Calculated properties

crystal  space group  case  method  theoretical HOMO-LUMO energy gap ΔEHL [eV]
Cu2CdGeTe4  I-42m  Sb substituting for Cu, 1 in 8  hybrid DFT (HSE06)  0.000